Calculated properties

1. ScZr6N8 [Fm-3m], dilute Ga solute: r²SCAN heat of solution of Ga 0.64 eV, heat of solution of Ga at saturation 0.98 eV, change of volume by one atom of Ga -2.5 Å³
2. monoclinic Ta<sub>2</sub>Mo<sub>2</sub>C<sub>3</sub> [#12], isolated Ga solute atom: r²SCAN heat of solution of Ga 2.27 eV, heat of solution of Ga at saturation 2.78 eV, change of volume by one atom of Ga -0.8 Å³
3. orthorhombic V<sub>3</sub>SiC [#63], isolated Ga solute atom: r²SCAN heat of solution of Ga -0.53 eV, heat of solution of Ga at saturation 0.09 eV, change of volume by one atom of Ga 2.2 Å³
4. rhombohedral TiNbC<sub>2</sub> [#166], isolated Ga solute atom: r²SCAN heat of solution of Ga 2.98 eV, heat of solution of Ga at saturation 3.00 eV, change of volume by one atom of Ga -1.2 Å³